Calculated properties

Crystal & Symmetry & System & Theory & Remark & Result \\
\hline
ZrTiSi & P-62m & - & GGA-PBEsol & - & density of states within about 0.2 eV of the Fermi level 0.672 states/eV per atom; shear modulus (Hill average) 88.31 GPa; Young's modulus (Hill average) 220.6 GPa; elastic constant C11 266.2 GPa; elastic constant C12 76.79 GPa; elastic constant C13 108.7 GPa \\
Nb7Mo & P4/mmm & biaxially strained by +1.5% in the (110) plane, cell otherwise fixed & vdW-DF-C09 & - & density of states within about 0.2 eV of the Fermi level 1.356 states/eV per atom \\
UFe3B2 & P6/mmm & +4.5% biaxial strain in the (0001) plane & rSCAN & - & calculated band gap 0.00 eV \\
Ti6IrS2 & P-62m & - & HSE & doubtful: it includes the strain energy of another functional's geometry & formation energy -0.94 eV per atom \\